Relaxed structures from a DFT study of interstitial F near the interface of SiO2 on Si(001) (model 2)

They can include metastable forms and reference structures, such as a clean host or a free molecule. Learned potentials proposed many of the starting structures, and made any amorphous part.

A periodic cell (FH6O84Si167, charge +1), relaxed in HSE06:
258
Lattice="12.1738 0 0 0 12.1738 0 0.0833 -0.0539 29.9199" pbc="T T T"
H 12.092 8.153 0.077
Si 9.036 6.938 0.235
Si 7.026 10.741 0.552
Si 4.093 5.242 0.682
O 7.822 7.92 0.691
Si 0.918 0.403 0.844
O 8.58 5.568 0.96
Si 10.042 3.004 1.113
O 3.867 6.789 1.086
Si 11.132 7.743 1.113
H 3.512 1.218 1.166
Si 4.899 1.747 1.241
Si 12.174 4.093 1.237
O 2.029 11.423 1.171
Si 10.9 11.636 1.289
O 2.967 9.09 1.906
Si 7.295 8.839 1.956
Si 6.139 0.042 2.224
Si 1.113 2.333 2.311
Si 8.718 4.582 2.256
Si 4.726 3.749 2.381
Si 3.524 7.644 2.429
Si 9.905 1.144 2.5
Si 12.027 6.06 2.483
Si 10.975 9.643 2.484
Si 2.498 10.554 2.469
Si 6.72 4.262 3.55
Si 5.57 7.998 3.52
Si 7.912 0.654 3.647
Si 9.011 9.182 3.632
Si 4.342 11.486 3.62
Si 2.941 2.997 3.683
Si 1.774 6.667 3.71
Si 10.253 5.45 3.839
Si 0.618 10.211 3.838
Si 11.63 1.809 3.885
Si 6.11 6.119 4.902
Si 3.66 1.154 4.973
Si 7.288 2.468 4.999
Si 4.918 9.706 5.023
Si 8.47 10.987 5.023
Si 2.371 4.828 5.051
Si 9.614 7.344 5.052
Si 0.027 12.097 5.128
Si 10.952 3.647 5.168
Si 1.2 8.417 5.173
Si 5.465 1.818 6.35
Si 4.269 5.468 6.306
Si 1.874 0.554 6.409
Si 9.091 3.023 6.429
Si 7.833 6.695 6.409
Si 11.477 7.878 6.432
Si 3.081 9.082 6.401
Si 6.683 10.35 6.406
Si 10.315 11.531 6.399
Si 0.599 4.262 6.486
Si 6.071 0 7.733
Si 4.857 3.647 7.711
Si 3.656 7.259 7.738
Si 9.721 1.182 7.757
Si 1.23 2.386 7.763
Si 8.477 4.863 7.762
Si 12.118 6.08 7.811
Si 7.254 8.523 7.767
Si 10.912 9.72 7.772
Si 2.455 10.908 7.76
Si 7.901 0.567 9.096
Si 11.567 1.767 9.109
Si 3.044 3.024 9.107
Si 6.663 4.234 9.116
Si 10.297 5.448 9.146
Si 1.808 6.706 9.109
Si 5.437 7.906 9.122
Si 9.085 9.113 9.117
Si 0.593 10.327 9.097
Si 4.259 11.559 9.102
Si 7.264 2.367 10.444
Si 2.414 4.864 10.438
Si 3.637 1.183 10.477
Si 10.925 3.587 10.451
Si 6.066 6.084 10.459
Si 9.701 7.306 10.472
Si 1.194 8.531 10.482
Si 4.833 9.748 10.469
Si 8.508 10.938 10.483
Si 12.176 12.123 10.499
Si 5.462 1.757 11.835
Si 9.096 2.928 11.784
Si 0.582 4.238 11.775
Si 4.241 5.467 11.797
Si 7.884 6.713 11.824
Si 11.517 7.934 11.829
Si 3.002 9.185 11.84
Si 6.658 10.367 11.806
Si 1.834 0.552 11.869
Si 10.348 11.504 11.861
Si 8.454 4.788 13.042
Si 1.226 2.432 13.127
Si 4.87 3.619 13.122
Si 12.091 6.066 13.101
Si 3.631 7.33 13.099
Si 9.699 1.13 13.211
Si 7.288 8.588 13.166
Si 10.957 9.711 13.3
Si 2.414 10.93 13.345
Si 6.014 12.108 13.251
Si 10.247 5.358 14.402
Si 1.77 6.707 14.363
Si 11.583 1.811 14.455
Si 3.075 2.998 14.468
Si 6.695 4.214 14.47
Si 5.45 7.954 14.46
Si 7.854 0.506 14.581
Si 9.06 9.23 14.636
Si 4.26 11.478 14.748
Si 0.565 10.364 14.759
Si 9.135 7.071 15.544
Si 2.542 4.945 15.643
Si 6.209 6.144 15.705
Si 7.386 2.43 15.826
Si 10.955 3.611 15.814
Si 1.281 8.389 15.94
Si 12.142 0.161 16.02
Si 3.664 1.262 15.952
Si 4.902 9.555 16.115
Si 8.468 11 16.167
O 7.743 6.627 16.28
Si 0.67 4.413 16.941
F 10.248 7.188 16.911
Si 4.187 5.995 17.001
Si 10.097 0.281 17.243
Si 5.568 1.967 17.18
Si 9.321 2.594 17.183
Si 3.282 8.214 17.294
Si 1.811 0.865 17.351
Si 11.964 7.33 17.393
Si 6.778 9.939 17.561
O 0.157 5.814 17.694
O 5.334 3.317 18.054
O 6.04 0.821 18.218
H 2.177 11.881 18.203
Si 1.505 2.943 18.52
O 9.09 3.349 18.639
Si 4.295 4.382 18.683
O 11.584 8.057 18.745
O 2.977 8.472 18.888
O 2.925 3.581 19.022
Si 6.024 11.601 19.021
O 10.08 10.135 19.089
O 8.962 7.862 19.424
Si 7.395 8.391 19.375
Si 10.535 11.66 19.393
O 6.351 7.14 19.52
Si 10.363 8.655 19.627
O 4.534 11.392 19.62
O 0.514 2.93 19.793
O 12.093 11.754 19.859
O 4.919 4.962 20.049
Si 8.91 3.179 20.247
O 7.064 11.679 20.258
O 7.921 1.94 20.524
Si 2.963 8.316 20.51
O 9.643 -0.014 20.644
Si 5.437 6.371 20.643
H 7.209 9.22 20.583
O 2.348 0.036 20.816
O 10.343 2.844 20.901
Si 8.132 0.425 21.038
O 8.273 4.469 20.989
O 4.127 7.277 20.968
O 1.479 7.902 20.996
Si 3.671 11.279 20.98
O 11.011 8.726 21.086
Si 11.918 2.762 21.197
O 3.266 9.738 21.181
Si 0.775 12.129 21.198
O 0.208 1.34 21.797
Si 0.069 7.936 21.802
O 6.346 5.981 21.925
O 11.717 6.416 21.854
O 4.562 11.704 22.242
O 0.103 3.887 22.27
Si 7.366 4.771 22.315
O 0.647 10.99 22.304
H 7.956 0.289 22.482
O 6.598 3.41 22.748
Si 12.006 5.301 22.975
O 0.189 8.656 23.249
O 8.267 5.207 23.588
Si 0.07 10.239 23.598
O 4.993 1.565 23.74
O 1.156 5.777 23.739
Si 4.623 0.004 23.783
O 10.724 10.748 23.815
O 10.817 5.298 24.044
Si 6.123 2.643 24.096
O 3.177 11.929 24.456
Si 9.43 4.786 24.643
O 5.74 11.388 24.619
O 7.343 1.866 24.834
O 9.561 3.176 24.764
O 8.221 10.622 24.796
O 0.98 10.56 24.895
O 3.233 5.218 25.032
O 5.604 6.349 24.962
O 6.331 8.87 24.969
Si 9.735 11.093 25.049
O 5.481 3.742 25.072
O 9.661 0.535 25.238
Si 1.652 5.398 25.214
Si 6.738 10.38 25.365
Si 8.839 1.913 25.462
Si 4.742 5.092 25.505
Si 2.405 11.01 25.527
O 0.971 3.977 25.63
Si 6.039 7.593 25.894
O 3.303 9.724 25.913
O 9.187 5.461 26.093
O 1.273 6.614 26.217
O 10.321 10.187 26.246
O 2.905 2.468 26.572
O 7.359 7.232 26.749
Si 1.371 2.912 26.791
O 0.446 1.559 26.851
O 4.838 7.901 26.925
O 2.163 11.784 26.919
O 8.762 2.211 27.043
O 6.663 10.539 26.991
O 4.739 5.146 27.119
H 3.609 2.626 27.206
Si 8.261 6.016 27.3
Si 3.724 8.992 27.302
O 12.02 8.503 27.516
Si 1.087 7.428 27.605
Si 11.136 9.876 27.594
Si 0.902 0.236 27.701
O 7.297 4.799 27.784
O 2.422 8.289 27.943
O 12.02 11.204 27.874
O 5.417 2.904 28.103
O 1.136 3.697 28.167
Si 5.762 4.494 28.166
O 5.484 0.278 28.29
O 4.425 10.03 28.341
Si 5.828 10.857 28.371
O 9.285 0.151 28.531
Si 8.862 1.711 28.559
O 9.127 6.58 28.55
O 0.909 6.281 28.752
O 10.012 9.79 28.781
Si 5.846 1.658 29.058
O 1.255 0.744 29.2
O 7.438 1.795 29.31
Si 1.292 4.791 29.319
O 9.846 2.648 29.428
O 5.466 5.112 29.619
Si 9.393 11.088 29.606
O 2.853 4.724 29.795

A periodic cell (FH6O84Si167, charge +1), relaxed in HSE06:
258
Lattice="12.1738 0 0 0 12.1738 0 0.0833 -0.0539 29.9199" pbc="T T T"
H 12.101 8.165 0.078
Si 9.047 6.943 0.228
Si 7.034 10.745 0.552
Si 4.096 5.244 0.686
O 7.834 7.926 0.686
Si 0.925 0.407 0.843
O 8.592 5.574 0.955
Si 10.044 3.008 1.11
O 3.865 6.791 1.087
Si 11.14 7.75 1.111
H 3.516 1.222 1.171
Si 4.904 1.749 1.245
Si 0.002 4.095 1.244
O 2.036 11.428 1.17
Si 10.908 11.641 1.29
O 2.971 9.097 1.907
Si 7.305 8.844 1.953
Si 6.146 0.045 2.224
Si 1.119 2.336 2.312
Si 8.724 4.589 2.252
Si 4.732 3.753 2.382
Si 3.529 7.65 2.429
Si 9.911 1.149 2.499
Si 12.033 6.067 2.482
Si 10.982 9.649 2.484
Si 2.504 10.561 2.47
Si 6.727 4.273 3.546
Si 5.577 8.007 3.514
Si 7.919 0.663 3.645
Si 9.017 9.191 3.63
Si 4.348 11.494 3.619
Si 2.946 3.005 3.683
Si 1.778 6.676 3.712
Si 10.258 5.46 3.837
Si 0.623 10.221 3.839
Si 11.636 1.815 3.885
Si 6.117 6.131 4.897
Si 3.666 1.163 4.972
Si 7.295 2.479 4.995
Si 9.622 7.355 5.049
Si 4.925 9.715 5.02
Si 8.477 10.998 5.02
Si 2.377 4.837 5.05
Si 0.032 12.106 5.132
Si 10.959 3.656 5.163
Si 1.205 8.428 5.173
Si 5.472 1.833 6.344
Si 4.276 5.485 6.298
Si 1.881 0.566 6.41
Si 9.098 3.035 6.425
Si 7.841 6.709 6.404
Si 11.481 7.893 6.431
Si 3.086 9.097 6.398
Si 6.689 10.364 6.401
Si 10.316 11.546 6.402
Si 0.603 4.274 6.484
Si 6.079 0.015 7.727
Si 4.865 3.666 7.701
Si 3.663 7.276 7.732
Si 9.721 1.198 7.761
Si 1.233 2.399 7.761
Si 8.487 4.876 7.753
Si 12.124 6.094 7.808
Si 7.264 8.539 7.761
Si 10.915 9.736 7.773
Si 2.465 10.922 7.763
Si 7.899 0.584 9.102
Si 11.568 1.784 9.111
Si 3.049 3.048 9.094
Si 6.674 4.248 9.103
Si 10.301 5.467 9.142
Si 1.813 6.727 9.101
Si 5.447 7.924 9.111
Si 9.088 9.133 9.119
Si 0.596 10.35 9.095
Si 4.275 11.577 9.099
Si 7.254 2.387 10.446
Si 10.926 3.608 10.449
Si 2.419 4.886 10.429
Si 6.082 6.1 10.438
Si 3.646 1.211 10.459
Si 9.705 7.325 10.47
Si 1.197 8.553 10.473
Si 4.861 9.765 10.464
Si 8.517 10.959 10.491
Si 12.178 12.143 10.505
Si 1.846 0.597 11.849
Si 5.447 1.784 11.844
Si 9.092 2.943 11.774
Si 0.582 4.273 11.769
Si 4.262 5.482 11.77
Si 7.886 6.728 11.817
Si 11.518 7.961 11.824
Si 3.015 9.217 11.808
Si 6.68 10.376 11.828
Si 10.353 11.519 11.879
Si 8.434 4.796 13.028
Si 3.663 7.356 13.04
Si 1.23 2.473 13.119
Si 4.842 3.648 13.137
Si 12.09 6.101 13.099
Si 9.702 1.162 13.213
Si 7.327 8.591 13.191
Si 10.98 9.727 13.32
Si 2.446 10.979 13.296
Si 6.02 12.133 13.251
Si 1.804 6.779 14.299
Si 11.589 1.862 14.445
Si 10.225 5.371 14.377
Si 5.446 7.981 14.431
Si 3.032 3.077 14.505
Si 6.685 4.208 14.47
Si 7.861 0.517 14.58
Si 9.11 9.201 14.695
Si 0.63 10.418 14.713
Si 4.258 11.519 14.739
Si 9.098 7.02 15.598
Si 2.451 5.046 15.677
Si 6.145 6.147 15.664
Si 7.383 2.423 15.847
Si 10.922 3.644 15.815
Si 3.646 1.311 15.942
Si 1.355 8.465 15.867
Si 12.16 0.193 15.971
Si 4.905 9.586 16.093
Si 8.476 10.994 16.15
O 7.658 6.63 16.254
O 12.169 7.909 16.666
Si 0.519 4.63 17.008
Si 4.154 6.055 16.99
F 9.996 6.721 17.111
Si 10.134 0.217 17.209
Si 5.543 1.986 17.186
Si 9.337 2.543 17.195
Si 1.762 1.016 17.318
Si 3.287 8.275 17.294
Si 6.764 9.979 17.544
Si 11.693 6.698 17.593
O 5.297 3.359 18.017
O 5.979 0.869 18.272
H 2.115 12.127 18.288
Si 1.434 3.096 18.512
O 9.146 3.281 18.663
Si 4.279 4.438 18.65
O 10.633 9.834 18.802
O 2.978 8.498 18.897
O 2.879 3.687 18.972
Si 5.973 11.613 19.01
O 11.353 7.228 19.057
Si 10.671 11.409 19.25
Si 7.307 8.451 19.401
O 6.357 7.121 19.489
O 8.887 8.033 19.536
Si 10.438 8.462 19.634
O 4.487 11.354 19.595
O 0.533 2.967 19.836
O 12.138 11.764 19.85
O 4.909 4.962 20.034
Si 8.96 3.068 20.266
O 6.969 11.633 20.281
O 9.589 11.686 20.425
O 8.096 1.739 20.508
Si 2.985 8.313 20.518
Si 5.455 6.359 20.626
H 6.978 9.238 20.603
O 2.367 0.031 20.846
Si 8.22 0.197 20.968
O 10.385 2.805 20.956
O 8.251 4.336 20.974
O 4.16 7.281 20.965
O 1.51 7.866 21.007
Si 3.678 11.262 20.99
O 11.076 8.729 21.079
Si 11.958 2.755 21.243
O 3.268 9.726 21.216
Si 0.793 12.116 21.205
O 0.243 1.326 21.819
Si 0.105 7.917 21.82
O 6.38 5.942 21.89
O 11.73 6.405 21.888
O 4.591 11.697 22.234
O 0.134 3.875 22.322
Si 7.367 4.709 22.295
O 0.642 10.971 22.3
H 8.17 0.055 22.421
O 6.575 3.368 22.74
Si 12.021 5.295 23.011
O 0.216 8.642 23.264
O 8.281 5.152 23.557
Si 0.076 10.225 23.602
Si 4.629 -0.018 23.78
O 4.979 1.548 23.767
O 1.167 5.788 23.768
O 10.727 10.727 23.816
Si 6.122 2.616 24.103
O 10.823 5.286 24.068
O 3.18 11.894 24.44
Si 9.429 4.76 24.64
O 5.748 11.373 24.619
O 7.353 1.839 24.823
O 9.572 3.152 24.77
O 8.229 10.602 24.802
O 0.976 10.558 24.902
O 3.251 5.195 25.035
O 5.615 6.338 24.963
O 6.334 8.858 24.976
O 5.507 3.729 25.081
Si 9.742 11.074 25.053
O 9.67 0.515 25.245
Si 1.674 5.394 25.234
Si 6.745 10.367 25.369
Si 8.844 1.891 25.463
Si 4.76 5.078 25.509
Si 2.406 10.997 25.528
O 0.983 3.975 25.643
Si 6.04 7.582 25.901
O 3.296 9.709 25.924
O 9.166 5.447 26.081
O 1.309 6.608 26.241
O 10.331 10.171 26.251
O 2.911 2.464 26.592
Si 1.376 2.908 26.803
O 7.357 7.224 26.762
O 0.451 1.556 26.852
O 4.836 7.89 26.928
O 2.172 11.785 26.913
O 8.755 2.197 27.042
O 6.671 10.534 26.995
O 4.755 5.14 27.122
H 3.615 2.625 27.224
Si 8.264 6.008 27.302
Si 3.729 8.984 27.313
O 12.032 8.496 27.523
Si 1.101 7.424 27.624
Si 11.147 9.868 27.599
Si 0.911 0.233 27.699
O 7.309 4.792 27.803
O 12.031 11.197 27.873
O 2.432 8.287 27.971
O 5.427 2.901 28.111
O 1.135 3.69 28.179
Si 5.772 4.49 28.175
O 5.489 0.275 28.291
O 4.436 10.024 28.344
Si 5.837 10.854 28.374
O 9.299 0.148 28.531
O 9.142 6.579 28.543
Si 8.866 1.706 28.56
O 0.912 6.277 28.767
O 10.024 9.787 28.787
Si 5.852 1.653 29.064
O 1.263 0.742 29.198
O 7.445 1.783 29.318
Si 1.296 4.786 29.329
O 9.849 2.65 29.425
O 5.471 5.115 29.624
Si 9.404 11.087 29.609
O 2.859 4.719 29.798

A periodic cell (FH6O84Si167, net moment 1 μB), relaxed in HSE06:
258
Lattice="12.1738 0 0 0 12.1738 0 0.0833 -0.0539 29.9199" pbc="T T T"
H 12.09 8.158 0.07
Si 9.039 6.941 0.228
Si 7.026 10.745 0.552
Si 4.102 5.251 0.682
O 7.826 7.921 0.689
Si 0.927 0.405 0.838
O 8.589 5.567 0.95
Si 10.047 3.008 1.11
O 3.883 6.799 1.087
Si 11.135 7.746 1.11
H 3.518 1.228 1.163
Si 4.906 1.754 1.241
Si 0.006 4.098 1.236
O 2.038 11.427 1.169
Si 10.906 11.638 1.283
O 2.978 9.098 1.905
Si 7.303 8.842 1.958
Si 6.144 0.048 2.225
Si 1.121 2.337 2.307
Si 8.725 4.588 2.253
Si 4.734 3.757 2.381
Si 3.535 7.652 2.432
Si 9.914 1.147 2.496
Si 12.035 6.065 2.482
Si 10.983 9.647 2.483
Si 2.506 10.56 2.471
Si 5.579 8.006 3.525
Si 7.922 0.659 3.646
Si 6.73 4.27 3.55
Si 9.02 9.188 3.633
Si 4.348 11.494 3.625
Si 2.949 3.004 3.684
Si 1.783 6.674 3.711
Si 10.26 5.456 3.838
Si 0.627 10.216 3.839
Si 11.638 1.813 3.883
Si 6.12 6.127 4.906
Si 3.669 1.163 4.979
Si 7.3 2.474 4.998
Si 4.929 9.716 5.029
Si 8.48 10.993 5.025
Si 2.381 4.835 5.054
Si 9.624 7.35 5.053
Si 0.037 12.104 5.13
Si 10.961 3.652 5.167
Si 1.211 8.424 5.176
Si 4.281 5.477 6.311
Si 1.881 0.563 6.416
Si 5.48 1.825 6.351
Si 9.101 3.029 6.433
Si 7.845 6.703 6.414
Si 11.487 7.884 6.435
Si 3.092 9.089 6.406
Si 6.695 10.359 6.412
Si 10.325 11.538 6.403
Si 0.607 4.269 6.488
Si 6.085 0.01 7.741
Si 4.878 3.655 7.712
Si 3.67 7.269 7.747
Si 9.73 1.188 7.763
Si 1.236 2.397 7.769
Si 8.491 4.87 7.767
Si 12.131 6.087 7.816
Si 7.266 8.531 7.774
Si 10.92 9.726 7.776
Si 2.465 10.916 7.767
Si 7.914 0.576 9.111
Si 11.57 1.78 9.12
Si 3.063 3.029 9.1
Si 6.681 4.244 9.126
Si 1.82 6.714 9.117
Si 5.453 7.912 9.135
Si 9.095 9.122 9.126
Si 0.6 10.332 9.101
Si 4.275 11.562 9.107
Si 10.309 5.461 9.152
Si 2.449 4.867 10.433
Si 3.649 1.19 10.472
Si 7.287 2.381 10.459
Si 10.931 3.605 10.466
Si 6.094 6.095 10.476
Si 9.712 7.317 10.482
Si 1.197 8.538 10.493
Si 4.846 9.754 10.482
Si 8.512 10.942 10.499
Si 12.178 12.129 10.5
Si 5.472 1.768 11.83
Si 9.1 2.976 11.821
Si 0.617 4.241 11.757
Si 4.267 5.476 11.807
Si 7.904 6.739 11.85
Si 11.519 7.946 11.845
Si 3.013 9.184 11.846
Si 6.668 10.362 11.835
Si 1.846 0.545 11.859
Si 10.351 11.518 11.872
Si 1.248 2.425 13.11
Si 4.912 3.63 13.13
Si 8.47 4.841 13.106
Si 12.149 6.067 13.079
Si 3.667 7.339 13.114
Si 9.717 1.16 13.218
Si 7.316 8.595 13.214
Si 6.017 12.125 13.248
Si 10.956 9.732 13.323
Si 2.418 10.93 13.345
Si 3.102 2.984 14.443
Si 10.349 5.307 14.379
Si 1.797 6.727 14.365
Si 11.629 1.778 14.462
Si 6.699 4.278 14.524
Si 5.479 7.947 14.502
Si 7.84 0.589 14.568
Si 9.044 9.337 14.677
Si 4.265 11.476 14.742
Si 0.589 10.326 14.766
Si 2.456 4.89 15.599
Si 7.382 2.479 15.845
Si 10.997 3.568 15.806
Si 5.949 6.09 15.784
O 9.215 8.137 15.792
Si 3.667 1.257 15.942
Si 12.159 0.119 16.012
Si 1.262 8.364 15.976
Si 9.894 6.708 16.13
Si 4.895 9.56 16.117
Si 8.448 11.106 16.137
Si 0.68 4.369 16.975
Si 3.981 5.965 17.006
F 8.863 5.947 17.098
Si 10.104 0.312 17.222
Si 5.556 1.987 17.177
Si 9.335 2.614 17.174
Si 1.824 0.818 17.345
Si 11.858 7.171 17.27
Si 3.248 8.237 17.282
Si 6.775 9.979 17.526
O 0.369 5.781 17.784
O 5.306 3.352 18.023
O 6.006 0.863 18.25
H 2.217 11.819 18.165
Si 1.513 2.878 18.525
O 11.463 7.955 18.623
O 9.132 3.325 18.656
Si 4.242 4.373 18.683
O 2.999 8.519 18.886
O 10.112 10.136 19.025
Si 6.013 11.616 19.004
O 2.925 3.502 19.071
Si 7.34 8.42 19.341
O 8.899 7.905 19.417
Si 10.541 11.657 19.355
O 6.312 7.153 19.491
Si 10.34 8.634 19.535
O 4.53 11.382 19.619
O 0.496 2.872 19.786
O 12.096 11.771 19.843
O 4.89 4.967 20.035
O 7.054 11.687 20.245
Si 8.923 3.171 20.254
O 7.931 1.937 20.541
Si 2.959 8.328 20.495
O 9.643 -0.035 20.614
Si 5.417 6.377 20.615
H 7.115 9.239 20.552
O 2.347 0.039 20.82
O 10.341 2.849 20.949
Si 8.14 0.411 21.02
O 8.272 4.464 20.985
O 4.112 7.281 20.969
O 1.472 7.905 20.967
O 11.01 8.707 20.995
Si 3.667 11.275 20.975
Si 11.922 2.748 21.201
O 3.254 9.74 21.2
Si 0.77 12.13 21.186
Si 12.222 7.93 21.739
O 0.205 1.328 21.82
O 11.714 6.404 21.823
O 6.335 5.982 21.898
O 4.564 11.709 22.236
O 0.135 3.883 22.26
Si 7.353 4.776 22.294
O 0.635 10.979 22.282
H 7.975 0.258 22.465
O 6.581 3.417 22.742
Si 12.007 5.299 22.948
O 0.142 8.644 23.198
O 8.247 5.211 23.579
Si 12.228 10.221 23.565
O 4.979 1.569 23.745
O 1.141 5.785 23.736
Si 4.614 0.006 23.773
O 10.716 10.749 23.806
O 10.807 5.29 24.012
Si 6.112 2.649 24.087
O 3.166 11.922 24.441
Si 9.42 4.791 24.62
O 5.729 11.396 24.622
O 7.332 1.875 24.832
O 9.551 3.181 24.757
O 8.214 10.625 24.794
O 0.975 10.525 24.865
O 3.222 5.224 25.033
O 5.593 6.357 24.959
O 6.321 8.877 24.968
Si 9.729 11.097 25.037
O 5.469 3.747 25.068
O 9.652 0.539 25.229
Si 1.639 5.405 25.208
Si 6.73 10.387 25.361
Si 8.831 1.918 25.452
Si 4.733 5.098 25.499
Si 2.39 10.995 25.502
O 0.965 3.983 25.634
Si 6.033 7.599 25.89
O 3.299 9.72 25.903
O 9.186 5.471 26.075
O 1.265 6.622 26.212
O 10.316 10.195 26.239
O 2.898 2.454 26.57
O 7.356 7.237 26.74
Si 1.369 2.916 26.79
O 0.441 1.566 26.853
O 4.837 7.907 26.929
O 2.14 11.772 26.892
O 8.763 2.213 27.036
O 6.659 10.544 26.989
O 4.733 5.15 27.114
H 3.612 2.643 27.184
Si 8.262 6.02 27.285
Si 3.72 8.998 27.296
O 12.015 8.51 27.512
Si 1.083 7.434 27.601
Si 11.127 9.882 27.587
Si 0.898 0.237 27.692
O 7.295 4.804 27.768
O 2.418 8.295 27.938
O 12.008 11.212 27.873
O 5.417 2.91 28.098
O 1.151 3.701 28.168
Si 5.761 4.5 28.158
O 5.484 0.285 28.289
O 4.418 10.04 28.333
Si 5.826 10.863 28.369
O 9.283 0.157 28.53
O 9.124 6.583 28.54
Si 8.863 1.718 28.553
O 0.909 6.285 28.746
O 10.004 9.794 28.774
Si 5.846 1.666 29.056
O 1.267 0.736 29.19
O 7.439 1.807 29.303
Si 1.297 4.798 29.319
O 9.849 2.654 29.423
O 5.471 5.118 29.611
Si 9.392 11.093 29.605
O 2.858 4.741 29.796
